With PET-OMat-S (machine-learned potential), we obtain for the (100) surface of Sc4TiSb5 [I4/mmm] (8.1 Å film) a surface energy per unit area of 0.9 J m-2. Calculations on the (11-20) surface of MgBe2P2 [P-3m1] (10.9 Å film) with LAK (remark: doubtful: it includes the strain energy of another functional's geometry) yield a surface energy per unit area of 0.8 J m-2. Calculations on the (100) surface of Fe8Pt [I4/mmm] (12.8 Å film) with HSE06 (remark: doubtful: it includes the strain energy of another functional's geometry) yield a surface energy per unit area of 2.0 J m-2. Calculations on the (100) surface of Ti2Ag3 [P4/nmm] (8.3 Å film) with r2SCAN yield a surface energy per unit area of 1.7 J m-2. Calculations on a (010) slab of Pd-Cu-Ga compound Pd$_3$CuGa$_2$ [Ibam] (6.6 Å film) with HSE06 (remark: doubtful: it includes the strain energy of another functional's geometry) yield a surface energy per unit area of 1.1 J m-2. Calculations on the (101) surface of RhPdBi4 [P4/mmm] (7.7 Å film) with HSE12s (remark: doubtful: it includes the strain energy of another functional's geometry) yield a surface energy per unit area of 0.5 J m-2. Calculations on the (110) surface of In3Se2S2 [C2/m] (11.1 Å film) with PBEsol+D3(BJ) (remark: doubtful: it includes the strain energy of another functional's geometry) yield a surface energy per unit area of 0.8 J m-2. Calculations on a (100) slab of gallium aluminum arsenide (GaAl$_2$As$_3$) [Cmc2$_1$] (12.0 Å film) with LDA (remark: doubtful: it includes the strain energy of another functional's geometry) yield a surface energy per unit area of 0.8 J m-2. With r2SCAN, we obtain for a (110) slab of Y-Zn-Ga compound Y$_3$ZnGa$_2$ [P4/mmm] (7.4 Å film) (remark: doubtful: the cell's symmetry or starting geometry may have kept it from a lower structure) a surface energy per unit area of 1.1 J m-2. Calculations on a (010)-oriented GaAlAsSb surface [Cm] (8.0 Å film) with r2SCAN+D3(BJ) yield a surface energy per unit area of 0.6 J m-2. With HSE06, we obtain for a (100) slab of titanium gallium carbide (Ti$_3$GaC) [P4/mbm] (8.7 Å film) (remark: doubtful: it includes the strain energy of another functional's geometry) a surface energy per unit area of 2.5 J m-2. Calculations on a (110) slab of magnesium tantalum nitride (Mg$_2$TaN$_3$) [C2/c] (14.9 Å film) with HSE06 yield a surface energy per unit area of 1.5 J m-2. Calculations on a (010) slab of cobalt manganese sulfide (CoMnS$_3$) [P2$_1$/m] (6.5 Å film) with LDA (remark: doubtful: it includes the strain energy of another functional's geometry) yield a surface energy per unit area of 1.0 J m-2. Calculations on a (100) slab of gallium aluminum phosphide (GaAlP$_2$) [C2/m] (19.3 Å film) with HSE06 yield a surface energy per unit area of 0.4 J m-2. Calculations on a (10$\bar{1}$0) slab of calcium arsenide (CaAs) [P$\bar{6}$2m] (11.3 Å film) with PET-OMat-S (machine-learned potential) yield a surface energy per unit area of 0.8 J m-2. Calculations on a (001) slab of Ba-Pd-Au compound Ba$_4$PdAu [C2/c] (12.7 Å film) with r2SCAN yield a surface energy per unit area of 0.3 J m-2.